rev-vdW-DF2//r²SCAN+rVV10 gives the etch step (*O)2SiF2 + HBr(g) → (*O)SiBrF2 + *OH (HBr breaking the Si-O back bond) on (0001) face of alpha-quartz SiO2 bearing 9.7 geminal silanols per square nanometer (1.44 nm² cell) (remark: not checked against measurements) a reactant adsorption energy (negative if bound) of -0.49 eV, an E(product) − E(separated reactants) of 0.68 eV and an energy change on forming the product from the separated reactants at the most favourable site identified of 0.34 eV.
HSE06-D3(BJ)//r²SCAN+rVV10 with a CCSD(T) cluster correction predicts that the etch step (*Si)SiI3 + H(g) → *Si• + SiHI3(g) (H• breaking the last Si-Si back bond) on Si(111) covered by 1 ML H (one per top Si atom) (1.15 nm² cell) (remark: not checked against measurements) has an adsorption energy before reaction (negative if bound) of 0.01 eV, a ΔE (separated reactants → separated products) of -0.55 eV, a ΔE from separated reactants to adsorbed products, prior to desorption of -1.14 eV and a desorption energy of the volatile product of 0.59 eV.